hybrid DFT (HSE06) run on InGaZnO4 in P2/m, vacancy of Zn, with its cations ordered, net spin 0 μB at charge 0 and 1 μB at charge -1, in a metastable form at charge 0 (remark: one charge is never the lowest (negative U); may be a broken-symmetry spin state; the carrier's state changes on the way, so the curve is extrapolated; the carrier changes its orbital on the way; from an extrapolated curve; such barriers missed their lab check, and real ones can be far lower) finished: classical barrier for electron capture at charge state 0 (configuration-coordinate diagram) = 0.46 eV, Marcus electron-capture barrier, q = 0 = 0.51 eV
optB88-vdW//rev-vdW-DF2 run on Rh(acac)(cod) adsorbed on Rh(111) precovered with 23.5 B per nm², 1.57 nm² cell, acac: acetylacetonate, cod: 1,5-cyclooctadiene (remark: the same calculation in rev-vdW-DF2 missed its lab check on clean surfaces; the surface itself rearranges; an adsorbed state may be short-lived; the layer has a lower arrangement that the search missed; the search may have missed a lower arrangement of the layer; it binds differently on the clean surface) finished: adsorption energy relative to that on the clean surface (positive = destabilized) = 0.00 eV
r2SCAN-D4/SMD//B3LYP-D4 run on GeH(OH)2-SiH3 + HF2⁻ + NH4⁺ reaction (aqueous, Ge-Si cleavage, SiGe cluster model), associative route in 1 M pre-associated etchant with 3 extra explicit solvent waters (remark: this method missed its lab check; the change with temperature is unreliable; ωB97M-V's barriers for Ge and SiGe are far above those from measured etch rates) finished: log10 k (Eyring, per bond, k in s⁻¹, 80 °C, 1 M preassociated etchant) = -9.8
rev-vdW-DF2 run on Al(CH3)F2 adsorbate on the Al/Ru-terminated RuAl(110) facet finished: change in zero-point energy upon adsorption = 0.01 eV, q_Bader(ads) = -0.04 e, change in work function due to adsorption of one adsorbate per 1.01 nm² = 0.41 eV, highest unscaled harmonic adsorbate frequency ω_max = 3010 cm⁻¹
DFT (r2SCAN) run on Ga-Zn-O in the amorphous phase (Ga:Zn at. ratio 5:1), Ga atom (bonded to 4 O; to 5 O without the defect; 3.90 Å from the defect) at interstitial H (charge -1; as a hydroxyl; nearest metals Zn at 2.2 Å, Ga at 2.6 Å, Ga at 2.7 Å, Ga at 2.8 Å and Ga at 2.9 Å) (remark: such values missed their lab check; a learned potential made the glass; metals trap two of the electrons; includes a lasting rearrangement of the glass) finished: ⁷¹Ga NMR quadrupolar coupling parameter C_Q = 14.4 MHz, asymmetry parameter η of the electric field gradient tensor = 0.23
hybrid DFT (HSE06) run on theta-Al2O3, hafnium atom occupying an aluminum lattice site next to a hafnium atom occupying an aluminum lattice site, lowest-energy configuration for each charge state (remark: not checked against measurements) finished: minimum principal component of the elastic dipole tensor for q = 0 (positive = expansive) = 21.3 eV, middle principal value of the elastic dipole tensor P_ij at q = 0 (positive = expands the crystal) = 26.3 eV, P_1 in the 0 charge state (elastic dipole principal values ordered P_1 ≥ P_2 ≥ P_3, positive for dilatation of the crystal) = 34.7 eV
hybrid DFT (HSE06) run on ZnO, gallium atom occupying a zinc lattice site next to an oxygen monovacancy, total spin moment of 0 μB in the +3 charge state and 1 μB in the +2 charge state, with a metastable structure in the +2 charge state (remark: one charge is never the lowest (negative U); the pair isn't bound at some charges; such barriers missed their lab check, and real ones can be far lower) finished: classical hole-capture energy barrier from the crossing of the configuration-coordinate curves, initial charge +2 = 0.07 eV
r2SCAN with semicore states run on In-Zn-O in the amorphous phase (In:Zn at. ratio 5:1), O atom (bonded to 3 In at 2.13 to 2.15 Å), defect-free, melt-quenched sample 7 (remark: such values missed their lab check; a learned potential made the glass; the sign means little, as η is near 1) finished: ¹⁷O quadrupolar coupling constant C_Q = 2.64 MHz
G0W0@r2SCAN + r2SCAN relaxation energies run on GaAl7N8 in Cm, interstitial Au, an ordered alloy (remark: a lower state may be missing; not converged with the cell's size; spin-orbit coupling matters here, and is left out; less sure for a partly filled d or f shell; a charge may not be stable; the host's gap may be too narrow; not checked against measurements) finished: trap level E_t − E_v (+/0) = 4.65 eV, trap level E_t − E_v (0/-) = 4.56 eV
LAK on r2SCAN geometries run on MgZnO2 (Pmc21) with Zr on 3.12% of the Mg sites (6.6×10²⁰ cm⁻³), ordered alloy, periodic array of neutral dopants, at the undoped r2SCAN lattice, no spin-orbit coupling (remark: not checked against measurements) finished: E_v(doped) − E_v(undoped) for the lowest sublevel of the split edge = -0.049 eV, Bloch spectral weight of the lowest level of the split VBM = 29 %, energy shift upon doping of the second-lowest component of the split valence band maximum = 0.036 eV, spectral weight in the next-to-lowest level arising from valence band edge splitting = 54 %
r2SCAN+rVV10 run on Mo(110) (clean), band of the symmetric C-H stretch of CH3 bonded to N (one mode per cell) at the reacting site after the step SiMe3(NMe2) → SiMe3* + NMe2*, cell area 1.1 nm² (remark: such values missed their lab check in r2SCAN+rVV10; the product may have lower forms) finished: vibrational frequency in the harmonic approximation = 2886 cm⁻¹, anharmonic frequency (Morse estimate) = 2749 cm⁻¹, harmonic frequency with H replaced by D = 2080 cm⁻¹
r2SCAN on r2SCAN+rVV10 geometries run on bare, unpassivated NiSi(010) (space group No. 62, Pnma setting, b shortest), surface Ni atom (bonded to 4 Si, and to Sn of the adsorbate; 0.1 Å above the adsorbate-free surface's top heavy atom) beside reacted Sn(NMe2)4 (split into C6H18N3Sn (on Ni and Si) and C2H6N (on Si)), surface coverage 0.44 nm⁻² (remark: the thin slab distorts; the surface is metastable, as it has a lower form; other products may be lower) finished: Bader charge on Ni in the ground state = -0.52 e, Bader atomic charge q(Ni) in the core-hole final state, hole charge counted = -0.14 e
HSE06 on r2SCAN geometries run on a-In–Ga–Zn–O with cation ratio In:Ga:Zn = 2:3:1, O atom (bonded to 3 Ga; 2.68 Å from the defect) at an O vacancy with one H 2.9 Å away (charge -1; as H on metal; the missing O was bonded to 2 In and 2 Ga; the metals nearest to the vacant site are Zn at 0.9 Å, In at 2.2 Å, In at 2.4 Å, Ga at 2.6 Å and Zn at 3.4 Å) (remark: such values missed their lab check; a learned potential made the glass; metals trap two of the electrons, and in HSE06 such forms are almost never as stable as charge +1; the sign means little, as η is near 1) finished: ¹⁷O quadrupolar coupling constant C_Q = 4.57 MHz
r2SCAN-D4//ωB97X-D3(BJ) run on product complex of the gas-phase ligand exchange Ir(acac)(cod) + Al(CH3)3 → Ir(CH3)(cod) + Al(acac)(CH3)2, singlet; acac: acetylacetonate, cod: 1,5-cyclooctadiene (remark: not checked against measurements) finished: relative enthalpy at 298 K (vs. separated reactants) = -200.3 kJ/mol
DFT (r2SCAN) run on P on Si's site with added H near the SiO2/Si(001) interface, model 3, depth in Si = 7.7 Å, relative to interface 1 (remark: one site in one model; the passivant doesn't stay bonded at the defect; not checked against measurements) finished: E_b (relative to H_i at 8.3 Å depth in Si, E_F = E_V + E_g/2 of Si, positive if bound) = 0.34 eV, binding energy E_b vs. H_i located 8.3 Å into the Si (E_F at the Si CBM, positive = bound) = 0.67 eV
r2SCAN on r2SCAN+rVV10 geometries run on bare Au(111), Cl atom (in ClH2Si; bonded to Si) of the adsorbed product of the step SiH2Cl2 → SiH2Cl* + Cl*, coverage 0.86 per nm² (remark: the real surface's full reconstruction is left out; the product may have lower forms) finished: Bader charge on Cl in the ground state = -0.75 e, Bader atomic charge q(Cl) in the core-hole final state, hole charge counted = -0.04 e, Bader electrons gained by the adsorbate upon core-hole creation (overestimates the charge transfer) = 0.65
ωB97M-V/SMD//B3LYP-D4 run on second transition state in the aqueous oxidation of the Si-Si bond of Si(OH)3-SiH2PH2 (a cluster model of phosphorus-doped silicon) by peracetic acid, 3 further explicit waters, etchant at 1 mol/L, multistep oxidation; at this point: H transfer finished: Wiberg bond index (WBI) for the Si-Si bond to the departing group = 0.83, IAO charge on the central Si atom = 1.50 e, IAO atomic charge on the departing Si atom = 0.29 e
harmonic transition-state theory on RPBE//rev-vdW-DF2 run on CH3CH2I* → C2H5* + I* on Ir(111) precovered with 11.6 F/nm², surface cell area 1.03 nm² (remark: any barrier to entering the layer is left out) finished: log10(s_r) at 300 °C, with s_r the reactive sticking coefficient without blocking by the layer = 0.0
RPBE run on RuSi in Pm-3m, fully relaxed (001)[100] shear deformation (remark: the same calculation in r2SCAN missed its lab check; in r2SCAN an instability sets in before the peak) finished: τ_ideal (true shear stress, first peak) = 22.0 GPa
harmonic transition-state theory on rev-vdW-DF2 run on breakup of surface-bound CCC into adsorbed C2 and a C adatom on the (10-15) face of ruthenium already carrying 14.8 oxygen atoms per square nanometer, surface cell area 1.35 nm² (remark: this method missed its lab check on clean surfaces' barriers; the surface itself rearranges; the layer rearranges into a higher form than its reference, and a lower one may exist; the search may have missed a lower arrangement of the layer; only an estimate, as no saddle converged) finished: log10(k_f/s⁻¹) at 200 °C = 7.3, log10(k_f/s⁻¹) at 300 °C = 8.3, log10(k_f/s⁻¹) at 400 °C = 9.0, log10 of the reverse rate constant in s⁻¹ at 300 °C, per site at unit coverages = 3.5
LAK on r2SCAN geometries run on amorphous Ga-Zn oxide (Ga:Zn = 1:5), H atom (neighbours Zn at 1.68 Å (which has 4 O), Zn at 1.78 Å (4 O); nearest O at 2.67 and 2.86 Å) at interstitial H (charge -1; as H on metal; nearest metals Zn at 1.7 Å, Zn at 1.8 Å, Zn at 2.8 Å, Zn at 3.3 Å and Zn at 3.4 Å) (remark: such values missed their lab check, which had only other elements; a learned potential made the glass; usually not the lowest form at this charge; the sign means little, as η is near 1) finished: ²H QCC (C_Q) = -0.037 MHz, asymmetry parameter η of the electric field gradient tensor = 0.94
rev-vdW-DF2 run on sublimation 1/2 Zr2(C6H15NSi)2(NMe2)4(s) → ZrC10H27N3Si(g) (C6H15NSi has SMILES CC[Si]([N-2])(CC)CC), molecular solid, space group: P21/c, formula units per primitive cell: 2, packing: hypothetical, from the Ti analog (remark: this method missed its lab check on differences between like compounds; this functional's sublimation energies depend on the pseudopotentials) finished: magnitude of the static lattice energy (vibrations neglected) = 308.7 kJ/mol, ΔH_subl at T = 298 K = 306.4 kJ/mol
DFT (r2SCAN) run on Pb2ZrTiO6 in R3m, gadolinium atom occupying a titanium lattice site (remark: this charge state isn't settled) finished: Gd–O nearest-neighbour bond length for charge 0 = 2.19 Å, Gd dopant offset from the lattice site at q = 0 = 0.02 Å, Gd–O nearest-neighbour bond length for charge -1 = 2.16 Å, Gd dopant offset from the lattice site at q = -1 = 0.01 Å
LAK ΔSCF on r2SCAN geometries run on Ga-Zn-O in the amorphous phase (Ga:Zn at. ratio 2:1), Zn atom (neighbours O at 1.92, 2.12, 2.23 and 2.32 Å; H at 1.66 Å; nearest metal Ga at 2.90 Å; 1.66 Å from the defect) at interstitial H (charge -1; as H on metal; nearest metals Zn at 1.7 Å, Ga at 1.7 Å, Ga at 3.2 Å, Ga at 3.3 Å and Ga at 3.4 Å) (remark: not checked against measurements; a learned potential made the glass; usually not the lowest form at this charge; includes a lasting rearrangement of the glass; without the cell's charged background, about 0.2 eV higher per unit of positive charge) finished: Zn 2p XPS binding energy shift vs. the mean over Zn atoms in the defect-free film = 0.47 eV